Simulation summary

amorphous InGaZnO4 (cooled at 3 K/ps), Zn atom (bonded to 4 O at 1.93 to 2.00 Å), defect-free, quenched sample 7 by r²SCAN with semicore states (remark: such values missed their lab check; a learned potential made the glass) -> quadrupole coupling C_Q of ⁶⁷Zn -11.9 MHz
In-Ga-Zn oxide (amorphous, 2:1:2 metal atomic ratio), Zn atom (bonded to 4 O at 1.88 to 2.12 Å), pristine, quenched model 2 by HSE06 on r²SCAN geometries (remark: such values missed their lab check; a learned potential made the glass) -> quadrupole coupling C_Q of ⁶⁷Zn 31.2 MHz
In-Ga-Zn oxide (amorphous, 3:1:2 metal atomic ratio), Zn atom (bonded to 4 O; to 5 O without the defect; 3.54 Å from the defect) at an O vacancy (charge 0; the missing O was bonded to 2 In and 1 Ga; nearest metals In at 1.5 Å, In at 1.6 Å, Ga at 2.9 Å, Ga at 3.1 Å and In at 3.4 Å) by HSE06 on r²SCAN geometries (remark: such values missed their lab check; a learned potential made the glass; it may ionize in a larger cell; includes a lasting rearrangement of the glass) -> quadrupole coupling C_Q of ⁶⁷Zn -23.9 MHz
amorphous gallium zinc oxide with an atomic Ga:Zn ratio of 1:2, Zn atom (bonded to 4 O; 3.94 Å from the defect) at interstitial H (charge -1; as a hydroxyl; nearest metals Zn at 2.3 Å, Zn at 2.4 Å, Ga at 2.6 Å, Ga at 2.6 Å and Ga at 2.9 Å) by r²SCAN (remark: such values missed their lab check; a learned potential made the glass; metals trap two of the electrons, and in HSE06 such forms are almost never as stable as charge +1) -> quadrupole coupling C_Q of ⁶⁷Zn 30.7 MHz, field-gradient asymmetry η 0.84
amorphous gallium zinc oxide with an atomic Ga:Zn ratio of 1:5, Zn atom (bonded to 4 O at 1.93 to 2.04 Å), pristine, quenched model 1 by r²SCAN with semicore states (remark: such values missed their lab check; a learned potential made the glass) -> quadrupole coupling C_Q of ⁶⁷Zn 20.6 MHz
amorphous In-Ga-Zn oxide (In:Ga:Zn = 1:2:1), Zn atom (bonded to 4 O; 3.90 Å from the defect) (the lower in coupling of 2 such) at an O vacancy (charge +2; the missing O was bonded to 1 In, 2 Ga and 1 Zn; nearest metals Ga at 2.4 Å, Zn at 2.5 Å, In at 2.5 Å, Ga at 2.8 Å and Ga at 3.6 Å) by LAK on r²SCAN geometries (remark: such values missed their lab check; a learned potential made the glass) -> quadrupole coupling C_Q of ⁶⁷Zn -14.9 MHz
amorphous indium zinc oxide with an atomic In:Zn ratio of 1:3, Zn atom (bonded to 4 O at 1.89 to 2.04 Å) (the lower in coupling of 2 such), pristine, quenched model 3 by HSE06 on r²SCAN geometries (remark: such values missed their lab check; a learned potential made the glass) -> quadrupole coupling C_Q of ⁶⁷Zn -27.5 MHz
In-Ga-Zn oxide (amorphous, 1:1:2 metal atomic ratio), Zn atom (bonded to 4 O; 3.62 Å from the defect) at an O vacancy holding one H (charge +1; as H on metal; the missing O was bonded to 2 Ga and 1 Zn; nearest metals Ga at 1.8 Å, Ga at 2.1 Å, Ga at 3.2 Å, Zn at 3.4 Å and Zn at 3.4 Å) by r²SCAN (remark: such values missed their lab check; a learned potential made the glass; includes a lasting rearrangement of the glass) -> quadrupole coupling C_Q of ⁶⁷Zn -15.2 MHz, field-gradient asymmetry η 0.33
amorphous In-Ga-Zn oxide (In:Ga:Zn = 5:1:3), Zn atom (bonded to 5 O; 3.33 Å from the defect) at interstitial H (charge -1; as H on metal; nearest metals In at 1.9 Å, In at 1.9 Å, In at 2.5 Å, In at 2.8 Å and Zn at 3.3 Å) by LAK on r²SCAN geometries (remark: such values missed their lab check; a learned potential made the glass; usually not the lowest form at this charge) -> quadrupole coupling C_Q of ⁶⁷Zn -23.6 MHz
In-Ga-Zn oxide (amorphous, 5:1:6 metal atomic ratio), Zn atom (with a share of the trapped electrons; neighbours O at 1.93, 2.00 and 2.07 Å; nearest metal In at 2.54 Å; 1.54 Å from the defect) at an O vacancy (charge 0; the missing O was bonded to 1 In and 3 Zn; nearest metals In at 1.5 Å, Zn at 1.5 Å, Zn at 2.4 Å, Zn at 2.9 Å and In at 3.5 Å) by r²SCAN (remark: such values missed their lab check; a learned potential made the glass; it may ionize in a larger cell) -> quadrupole coupling C_Q of ⁶⁷Zn 19.5 MHz, field-gradient asymmetry η 0.31
amorphous In-Zn oxide (In:Zn = 1:2), Zn atom (bonded to 5 O at 2.00 to 2.33 Å), defect-free, quenched sample 1 by r²SCAN with semicore states (remark: such values missed their lab check; a learned potential made the glass) -> quadrupole coupling C_Q of ⁶⁷Zn 22.8 MHz
amorphous gallium zinc oxide with an atomic Ga:Zn ratio of 2:1, Zn atom (bonded to 4 O at 1.93 to 2.06 Å), pristine, quenched model 1 by r²SCAN (remark: such values missed their lab check; a learned potential made the glass) -> quadrupole coupling C_Q of ⁶⁷Zn 15.9 MHz, field-gradient asymmetry η 0.47
In-Ga-Zn oxide (amorphous, 1:3:6 metal atomic ratio), Zn atom (bonded to 5 O; 3.91 Å from the defect) at an O vacancy holding one H (charge -1; as H on metal; the missing O was bonded to 2 Ga and 2 Zn; nearest metals Ga at 1.3 Å, Zn at 1.8 Å, Zn at 2.0 Å, Zn at 3.1 Å and Ga at 3.6 Å) by LAK on r²SCAN geometries (remark: such values missed their lab check; a learned potential made the glass; metals trap two of the electrons, and in HSE06 such forms are almost never as stable as charge +1; includes a lasting rearrangement of the glass) -> quadrupole coupling C_Q of ⁶⁷Zn 17.7 MHz
In-Ga-Zn oxide (amorphous, 2:1:3 metal atomic ratio), Zn atom (bonded to 4 O; 2.99 Å from the defect) at interstitial H (charge +1; as a hydroxyl; nearest metals Zn at 2.3 Å, In at 2.3 Å, Zn at 2.4 Å, Ga at 2.7 Å and Zn at 3.0 Å) by HSE06 on r²SCAN geometries (remark: such values missed their lab check; a learned potential made the glass) -> quadrupole coupling C_Q of ⁶⁷Zn 17.9 MHz
amorphous indium zinc oxide with an atomic In:Zn ratio of 1:5, Zn atom (bonded to 3 O; to 4 O without the defect; 1.95 Å from the defect) at an O vacancy (charge 0; the missing O was bonded to 4 Zn; nearest metals Zn at 1.5 Å, Zn at 1.8 Å, Zn at 2.0 Å, Zn at 2.4 Å and Zn at 3.2 Å) by HSE06 on r²SCAN geometries (remark: such values missed their lab check; a learned potential made the glass; the sign means little, as η is near 1) -> quadrupole coupling C_Q of ⁶⁷Zn -17.6 MHz
In-Ga-Zn oxide (amorphous, 2:1:1 metal atomic ratio), Zn atom (bonded to 4 O at 1.94 to 2.00 Å), pristine, quenched model 1 by r²SCAN with semicore states (remark: such values missed their lab check; a learned potential made the glass) -> quadrupole coupling C_Q of ⁶⁷Zn 17.8 MHz
In-Ga-Zn oxide (amorphous, 1:3:2 metal atomic ratio), Zn atom (bonded to 4 O; 3.96 Å from the defect) at an O vacancy (charge 0; the missing O was bonded to 1 In, 1 Ga and 2 Zn; nearest metals Ga at 1.4 Å, Zn at 1.4 Å, In at 2.5 Å, Zn at 2.7 Å and Zn at 3.4 Å) by LAK on r²SCAN geometries (remark: such values missed their lab check; a learned potential made the glass) -> quadrupole coupling C_Q of ⁶⁷Zn 21.6 MHz
In-Ga-Zn oxide (amorphous, 4:2:3 metal atomic ratio), Zn atom (bonded to 4 O; 3.89 Å from the defect) at an O vacancy holding two H (charge 0; as two H on metals; the missing O was bonded to 3 In; nearest metals In at 1.9 Å, In at 2.2 Å, In at 2.3 Å, Zn at 2.9 Å and Zn at 3.2 Å) by HSE06 on r²SCAN geometries (remark: such values missed their lab check; a learned potential made the glass) -> quadrupole coupling C_Q of ⁶⁷Zn 15.8 MHz
In-Ga-Zn oxide (amorphous, 3:2:1 metal atomic ratio), Zn atom (bonded to 4 O at 1.90 to 2.08 Å), pristine, quenched model 1 by LAK on r²SCAN geometries (remark: such values missed their lab check; a learned potential made the glass) -> quadrupole coupling C_Q of ⁶⁷Zn 21.5 MHz